DFT results

## the reaction CHCHCHCHCH* → CHCHCH* + C2H2* on Cu(111)
harmonic transition-state theory on RPBE//rev-vdW-DF2 results
base-10 logarithm of the forward reaction rate constant in s⁻¹ at 200 °C: -1.4
base-10 logarithm of the forward reaction rate constant in s⁻¹ at 300 °C: 1.1
base-10 logarithm of the forward reaction rate constant in s⁻¹ at 400 °C: 2.9
log10 of the backward rate constant in site⁻¹ s⁻¹ at 300 °C and unit coverages: 7.3

## freestanding HfO₂ membrane with (001) faces and 8 cation layers, derived from the centrosymmetric Pbcn polymorph, indices based on a 4.9 × 5.7 × 5.2 Å unit cell, bare surfaces
HSE06 on r²SCAN+rVV10 geometries results
remark: not checked against measurements
surface formation energy (mean of both faces): 1.6 J m⁻²
energy difference E − E_m (m: bulk monoclinic P21/c phase): 424.9 meV per cation
energy of the parent bulk crystal relative to the bulk monoclinic (P21/c) phase: 65.5 meV per cation
magnitude of the vacuum-level offset between the two faces: 0.00 eV

## Sc₅Sn₃ (P6₃/mcm), cell and coordinates from the r²SCAN meta-GGA
r²SCAN + Boltzmann transport with a constant mean free path results
remark: not checked against measurements
orbital MR (B ⊥ I, Bλ = 100 T nm, three-axis average): 2.2 %
orbital MR (B ⊥ I, Bλ = 1000 T nm, three-axis average): 57 %
relative resistivity change from orbital motion in a longitudinal magnetic field, averaged over three axes at Bℓ = 100 T nm: 0.90 %
relative resistivity change from orbital motion in a longitudinal magnetic field, averaged over three axes at Bℓ = 1000 T nm: 19 %

## amorphous InGaZnO₄ quenched at 3 K/ps, Ga atom (bonded to 4 O; 3.89 Å from the defect) at interstitial H (charge -1; as H on metal; nearest metals Zn at 1.5 Å, Ga at 2.5 Å, Ga at 2.7 Å, In at 2.9 Å and Ga at 3.0 Å)
r2SCAN meta-GGA results
remark: not checked against measurements; a learned potential made the glass; usually not the lowest form at this charge; includes a lasting rearrangement of the glass; without the cell's charged background, about 0.2 eV higher per unit of positive charge; with the core hole its sign may differ
initial-state Ga 1s core-level binding energy shift relative to the Ga average in the defect-free film: 0.17 eV
defect-induced initial-state shift in the Ga 1s binding energy of the same atom: 0.12 eV

## short-circuited TiN(111)/Al₀.₆₇Sc₀.₃₃N(0001)/TiN(111) capacitor with a wurtzite film and Ti-terminated electrodes, 8 cation planes thick, ordered alloy with zigzag chains of the rarer cation, rock-salt TiN strained to fit the film, abrupt single-domain model, with 1 N added for each outermost cation at its top interface, polarized away from the top interface
LDA on r²SCAN+rVV10 geometries results
remark: the same calculation in HSE06 missed its lab check; the electrode is strained by up to 5.6%; an electrode reconstructed
Φ_n (P pointing away from the interface): 1.77 eV
n-type SBH (polarization into the interface): 1.28 eV
hole SBH at the interface on the tail side of the polarization vector: 0.93 eV
hole Schottky barrier height with polarization pointing toward the interface: 1.42 eV

## the reaction SiICH3* → CH3* + SiI* on Si-terminated PtSi(011) (axes b < a < c)
RPBE//rev-vdW-DF2 results
remark: not checked against measurements
surface reaction energy ΔE, each adsorbate in its own cell: -0.48 eV

## wurtzite Al₀.₆₇Sc₀.₃₃N alloyed with Ca and Hf at 2.08% and 2.08% of the cation sites, respectively, σ = 0, single SQS configuration, Al₃₀Sc₁₆HfCaN₄₈
r²SCAN+rVV10 results
effective CN of Al: 4.0
average bond distance of Al to its bonded neighbors: 1.909 Å
effective CN of Sc: 4.0
average bond distance of Sc to its bonded neighbors: 2.077 Å
effective CN of Ca: 3.9
average bond distance of Ca to its bonded neighbors: 2.247 Å

## hydroxylated monoclinic ZrO₂ (1̄11) surface with a bridging OH density of 4.5 nm⁻², reaction Mo(C6H6)2 → Mo(C6H6)* + C6H6, 1.33 nm² surface unit cell, gas-phase pressure of 10 Pa
transition-state theory on rev-vdW-DF2//r²SCAN+rVV10 results
remark: this method missed its lab check on sticking probabilities; a lower path may exist; a structure isn't fully relaxed; from a constrained structure, not a true saddle; with estimated vibrations
log10(r_net / s⁻¹) per site at 150 °C, competing reactions neglected: -18.9
log10(r_net / s⁻¹) per site at 250 °C, competing reactions neglected: -15.4
log10(r_net / s⁻¹) per site at 350 °C, competing reactions neglected: -12.9
log10(r_net / s⁻¹) per site at 450 °C, competing reactions neglected: -11.1

## CO/C49-TiSi₂(021) (Si-terminated, a < c < b)
optB88-vdW//rev-vdW-DF2 results
remark: the same calculation in rev-vdW-DF2 missed its lab check on binding energies
free energy of adsorption with harmonic vibrational contributions at 200 °C and 10 Pa: 0.06 eV
free energy of adsorption with harmonic vibrational contributions at 300 °C and 10 Pa: 0.29 eV
free energy of adsorption with harmonic vibrational contributions at 400 °C and 10 Pa: 0.51 eV

## the reactant complex of the gas-phase protolysis GaF3 + HCl → GaClF2 + HF, singlet
ωB97X-D3(BJ) results
H-F internuclear distance for the bond formed in going from reactants to products: 2.45 Å
MBO(H–F) for the bond formed during the reaction: 0.00

## SiH₄ on C(100)-(2×1):H with one H per dimer carbon, 0.99 intact molecules per nm²
RPA@PBEsol//r²SCAN+rVV10 results
remark: not checked against measurements
adsorption energy (negative if bound): -0.12 eV

## YPtSn (Pnma), structure optimized with r2SCAN, axes chosen so that c > a > b
PBEsol + Boltzmann transport with a constant relaxation time results
remark: the same calculation in r2SCAN missed its lab check on Hall coefficients for a constant mean free path; a component's sign depends on the scattering that is assumed; so anisotropic that a polycrystal's value can lie far from the mean
low-field ordinary Hall constant at 295 K for a field applied along the a direction (positive if hole-like): 7.99 ×10⁻¹⁰ m³/C
ordinary Hall coefficient for B ∥ b and ω_cτ ≪ 1 at 295 K (R_H < 0 for electrons): 0.363 ×10⁻¹⁰ m³/C
normal Hall coefficient at 295 K in a weak magnetic field parallel to c (negative for n-type conduction): 4.15 ×10⁻¹⁰ m³/C
ordinary Hall effect (OHE) coefficient averaged over orientations at 295 K (weak field, negative for electrons): 4.17 ×10⁻¹⁰ m³/C

## atomic chlorine adsorbed on L12-structured Al₃Li(111) at one atom per cell, surface cell area 111 Å²
r2SCAN meta-GGA results
mean length of the Al–Cl bonds joining the added atoms to the substrate: 2.30 Å
mean length of the Li–Cl bonds joining the added atoms to the substrate: 2.33 Å

## gas-phase DEA reaction HfCl₃ + e⁻ → HfCl₂ + Cl⁻
PBE0-D3(BJ)//ωB97X-D3(BJ) results
remark: not checked against measurements
thermochemical onset at 0 K: 1.72 eV

## the aqueous equilibrium [Sn(H2PO4)(H2O)4]⁺ ⇌ [Sn(HPO4)(H2O)3] + H2O + H⁺, ligand, in any protonation state: phosphate
ωB97M-V/C-PCM//B3LYP-D4 with no outer waters and a literature proton hydration energy results
remark: the same calculation in ωB97M-V/SMD missed its lab check
ionisation constant pKa at 25 °C: -0.7

## freestanding 2H-MoS₂ (monolayer, 4% biaxial tensile strain) with one S interstitial inside the sheet
HSE06 hybrid DFT results
remark: the same atoms are lower as another defect; such values missed their lab check
E(0/+) - E_VBM: 0.25 eV
donor ionization energy (0/+): 1.03 eV
ε(+1/0) vs. vacuum: -5.90 eV
acceptor ionization energy (-/0): 1.42 eV
E_CBM - E(-/0): -0.14 eV
ε(0/-1) vs. vacuum: -4.73 eV

## B in place of one Mo atom 2.4 Å below the Si-terminated hexagonal MoSi2(10-11) surface, B relaxes off the site
r²SCAN+rVV10 on rescaled rev-vdW-DF2 geometries results
remark: the same calculation in rev-vdW-DF2 missed its lab check on pure metals; metastable, as the impurity lies lower away from the site; reference state: metastable, as the impurity lies lower away from the site
seg. energy (ref. like site at depth 4.6 Å, negative favors this site): -0.83 eV

## amorphous In-Ga-Zn-O (In:Ga:Zn = 10:1:1), In atom (bonded to 5 O; 3.69 Å from the defect) at interstitial H (charge +1; as a hydroxyl; nearest metals In at 2.6 Å, In at 2.6 Å, In at 3.0 Å, In at 3.1 Å and In at 3.2 Å)
LAK on r²SCAN geometries results
remark: such values missed their lab check, which had only other elements; a learned potential made the glass; includes a lasting rearrangement of the glass
indium-115 quadrupolar coupling C_Q: 298 MHz

## alpha-GeSe, N_Se center
DD-RSH-CAM results
remark: not converged with the cell's size; a charge may not be stable; this method missed its lab check on levels
E_ZPL (electron capture, initial charge 0): 1.12 eV
Franck–Condon shift for electron capture at charge 0: 0.33 eV
average phonon energy for electron capture in charge state 0: 33 meV
lower limit of the Huang-Rhys parameter for electron capture at q = 0: 9.9
configuration-coordinate crossing-point barrier for electron capture by the 0 charge state: 0.48 eV
luminescence peak if a centre of charge 0 captures an electron radiatively: 0.79 eV

## Si(OSiH₃)₃-OH + NH₄⁺/F⁻ (aqueous Si–O cleavage, SiO₂ cluster model), 3 additional explicit water molecules, 1 M preassociated etchant, alternative associative pathway, not the lowest path found
LC-ωPBE-D3(BJ)/SMD//B3LYP-D4 results
remark: this method missed its lab check
activation free energy at 25 °C (largest rise from the reactants or any earlier minimum): 79.2 kJ/mol

## gas-phase oxidative addition MoCp2 + SiH2Cl2 → Mo(SiH2Cl)Cp2Cl
r²SCAN-D4//ωB97X-D3(BJ) results
remark: the same calculation in ωB97M-V missed its lab check on activation energies; spin-contaminated
H(TS) − H(separated reactants) at 298 K on the singlet (S = 0) surface: 29.3 kJ/mol

## Co single atom + V_S(top) + V_S(bottom), same column, in free-standing 1H-NbS₂ monolayer
r²SCAN+rVV10 on rev-vdW-DF2 geometries results
remark: not checked against measurements; noisy, as this method makes the sheet falsely magnetic
activation energy for penetration of the sheet from the site where it lands: 1.50 eV

## a-SiO₂ with a surface OH coverage of 4.1 per nm², inhibitor layer of pinacolborane (bound by HBpin + H* → BC6H12O2* + H2), 1.45 nm² surface unit cell
HSE06-D3(BJ)//r²SCAN+rVV10 results
remark: r2SCAN+rVV10 missed its lab check on layers' densities and losses; one patch of a glass that a learned potential made; sensitive to the site; the slab has a lower form; this layer may not form
ΔE per molecule added, θ = 0 → 0.7 nm⁻²: -1.77 eV
ΔE per molecule added, θ = 0.7 → 1.4 nm⁻²: -1.16 eV
ΔE per molecule added, θ = 1.4 → 2.1 nm⁻²: -1.29 eV
ΔE per molecule added, θ = 2.1 → 2.8 nm⁻²: -0.90 eV
ΔE per molecule added, θ = 2.8 → 3.4 nm⁻²: -0.06 eV

## gas-phase reaction La(NEt2)3 + H2O → La(NEt2)2(OH) + HNEt2
r²SCAN-D4//PBE0-D3(BJ) results
remark: not checked against measurements
enthalpy change of the reaction at 298 K: -72.2 kJ/mol